DFT results

## Ga2SeS (Pnma)
HSE06+D3 results
computed E_gap: 2.0 eV

## triclinic Ag24Mg7CrF48 (P-1, no. 2)
HSE06 hybrid DFT results
computed E_gap: 0.0 eV